Simulation summary

C on Si's site with added F near the interface of nitrided SiO2 on the polar faces of 4H-SiC (0.7 Å into the 4H-SiC from interface 1, the Si face, (0001), of 4H-SiC against nitrided SiO2) was studied in TASK (remark: one site in one model; the same calculation in HSE06 missed its lab check), where its transition level above valence band of 4H-SiC (+1/-1) equals 1.09 eV.
Within HISS, a missing Si atom near the Al2O3/4H-SiC(0001) interface (0.8 Å into the 4H-SiC from interface 1, the Si face, (0001), of 4H-SiC against Al2O3, at a site bonded to 3 C + 1 O) (remark: one site in one model; a metastable level in HSE06; the defect moves or rebonds away from this site; includes a wider rearrangement of the stack; a broken-symmetry spin state; the same calculation in HSE06 missed its lab check) is found to have a transition level above valence band of 4H-SiC (0/-1) of 1.37 eV.